Calculated properties

We ran r2SCAN meta-GGA on a Ga atom (bonded to 5 O; to 4 O without the defect; 2.39 Å from the defect) at interstitial H (charge -1; as a hydroxyl; nearest metals Ga at 2.4 Å, In at 2.5 Å, In at 2.8 Å, In at 3.2 Å and Zn at 3.3 Å) in amorphous InGaZnO₄ quenched at 3 K/ps (remark: such values missed their lab check; a learned potential made the glass; it may ionize in a larger cell; metals trap two of the electrons, and in HSE06 such forms are almost never as stable as charge +1; includes a lasting rearrangement of the glass) and found that its ⁷¹Ga C_Q is -11.2 MHz and its asymmetry ηQ of the quadrupole coupling tensor is 0.80.

When a Ga atom (with a share of the trapped electrons; neighbours O at 1.84, 1.95 and 1.95 Å; nearest metal Ga at 2.41 Å; 2.42 Å from the defect) at interstitial H (charge -1; as a hydroxyl; nearest metals Ga at 2.3 Å, Ga at 2.4 Å, Ga at 2.4 Å, Ga at 2.9 Å and Ga at 3.0 Å) in amorphous Ga-Zn oxide (Ga:Zn = 5:1) is calculated with r2SCAN meta-GGA (remark: such values missed their lab check; a learned potential made the glass; metals trap two of the electrons, and in HSE06 such forms are almost never as stable as charge +1), the ⁷¹Ga C_Q is -24.2 MHz and the asymmetry ηQ of the quadrupole coupling tensor is 0.86.

We ran LAK on r²SCAN geometries on a Ga atom (bonded to 4 O at 1.81 to 1.87 Å) (the lower in coupling of 2 such) in non-crystalline Ga₂O₃ (melt-quench model no. 1, without defects) (remark: such values missed their lab check; a learned potential made the glass) and found that its ⁷¹Ga C_Q is -17.2 MHz.

When a Ga atom (bonded to 5 O; to 4 O without the defect; 2.81 Å from the defect) at interstitial H (charge -1; as a hydroxyl; nearest metals Zn at 2.4 Å, Zn at 2.5 Å, Ga at 2.8 Å, Ga at 2.9 Å and Zn at 2.9 Å) in amorphous oxide with a metal composition of In:Ga:Zn = 1:3:6 is calculated with HSE06 on r²SCAN geometries (remark: such values missed their lab check; a learned potential made the glass; it may ionize in a larger cell; metals trap two of the electrons, and in HSE06 such forms are almost never as stable as charge +1), the ⁷¹Ga C_Q is -11.2 MHz.